RPBE run on a single Ru adatom on Cu(111) with Sn in a quarter of its top layer (remark: not checked against measurements; functionals disagree on its spin; the added element's arrangement is assumed) finished: surface migration energy by the hopping mechanism, easiest direction = 0.416 eV, activation barrier for atomic exchange between the adatom and the surface layer = 0.854 eV
r²SCAN ΔSCF on r²SCAN+rVV10 geometries run on bare (0001) surface of α-Al2O3, surface Al atom (bonded to 5 O; 0.7 Å below the adsorbate-free surface's top heavy atom) beside intact adsorbed MgCp2, adsorbed at a surface density of 0.73 × 10¹⁴ per cm² (remark: its lab check passed, but had no case like this; partly dissociated, with a bond stretched by over 18%) finished: EB(Al 2p3/2) − EB(substrate Al 2p3/2) = -0.17 eV, Al 2p3/2 core-level shift excluding final-state screening, relative to the same line of the substrate = -0.35 eV, final-state relaxation term in BE(Al 2p3/2) − BE(substrate Al 2p3/2) = 0.18 eV
HSE06 on r²SCAN+rVV10 geometries run on tetragonal (P42/nmc) HfO2 with Ti on 6.25% of the cation sites, clamped to the polar phase's (111) plane at +3% biaxial strain, in its own lowest orientation, one quasi-random Hf30Ti2O64 cell (remark: the same calculation in r2SCAN+rVV10 missed its lab check; the tetragonal cell is distorted, and is tetragonal only on average) finished: total energy difference with respect to the Pca2_1 ferroelectric film = 20.6 meV per formula unit
HSE06 on r²SCAN geometries (VASP) run on gallium arsenide [F-43m, cubic], He interstitial at the (111) ISF, charge q = 0, vs. its ground-state bulk site (remark: not checked against measurements) finished: relative energy of the site coordinated by 3 Ga and 3 As atoms, 1.8 Å from the fault centre towards the anion-terminated face = -0.194 eV
DFT-HSE06 run on diamond cubic Si [Fd-3m], C on Si's site next to interstitial Cr, charge 0, spin 2, about Cs symmetry, nucleus: Si with 1 C at 1.94 Å, 3 Si at 2.33 to 2.48 Å and 1 Cr at 2.56 Å, 2.56 Å from the atom with the most spin, mean of 2 alike finished: Voronoi spin population of the atom = 0.034 electrons, s-projected spin magnetization within the atom's PAW sphere = -0.002 electrons, integrated d spin density inside the atomic PAW sphere = 0.007 electrons
r²SCAN on r²SCAN+rVV10 geometries run on bare amorphous InGaZnO4, W atom (bonded to 6 F, and to O of the surface) of intact adsorbed WF6, coverage 0.86 per nm² (remark: one small patch, and a learned potential made the glass; partly dissociated, with a bond stretched by over 18%; a bond of the surface opens) finished: ground-state QTAIM charge of W = 3.31 e
harmonic transition-state theory on optB88-vdW//rev-vdW-DF2 run on CH3I* → CH3* + I* on the N-terminated ε-TaN(10-11) surface (remark: the same calculation in rev-vdW-DF2 missed its lab check on barriers) finished: 200 °C forward rate constant, log10(k/s⁻¹) = 8.2, 300 °C forward rate constant, log10(k/s⁻¹) = 9.0, 400 °C forward rate constant, log10(k/s⁻¹) = 9.5, lg(k_rev/s⁻¹) at 300 °C, site-normalised, unit coverages = -10.5, log10 of the probability of reaction per surface impingement from the gas at 300 °C = 0.0
r²SCAN+rVV10 run on clean molybdenum (110) surface, reaction MoO2(acac)2 → MoO(acac)2* + O* (MoO2(acac)2 = bis(acetylacetonato)dioxomolybdenum) at a full inhibitor layer of acetic acid (bound by AcOH → C2H3O* + O* + ½ H2; 3.9 per nm²), surface cell area 1.54 nm² finished: transition-state Bader charge of the reacting O atom = -1.12 e
rev-vdW-DF2 run on reaction AlH(Cp)* → AlH* + (Cp)* on Al-terminated RuAl(100) (remark: this method puts whole depositions too far uphill) finished: ΔE of reaction with adsorbates at infinite separation = -0.11 eV
HSE06-D3(BJ)//r²SCAN+rVV10 run on fluorinated beta-Ga2O3(010), 11.6 F/nm², ligand transfer F* + BCl3 → Cl* + BFCl2, which hands Cl to a top Ga atom (originally bonded to 3 F and 2 O; already with 1 Cl in place of as many F), 1.37 nm² supercell (remark: not checked against measurements; the ligand ends on another atom; the surface is metastable, as it has a lower form) finished: ΔEr from isolated reactants to desorbed products = -0.99 eV
ωB97X-D3(BJ) run on gaseous TaCl3Br, name: bromotrichlorotantalum finished: ZPE = 0.122 eV, lowest harmonic wavenumber ν̃_min = 61 cm-1, ω_max (harmonic) = 417 cm-1
rev-vdW-DF2 on r²SCAN+rVV10 geometries run on hydrogenated amorphous SiCN with 39 atomic percent hydrogen (simulated as Si36N22C28H54), reaction Si-C + CH3OH → Si-OCH3 + H-C of one molecule with one Si-C bond, reaction at one 1.89 Å bond selected for a low product state, where the attacked Si has 1 H, 1 N and 2 C ligands and the departing C binds 1 H and 3 Si at 90°, 110° and 146° to that bond (remark: the same calculation in r2SCAN+rVV10 missed its lab check on reaction energies; the glass is a bond-switching model) finished: reaction energy relative to the gas-phase molecule and the pristine glass (negative = exothermic) = -2.06 eV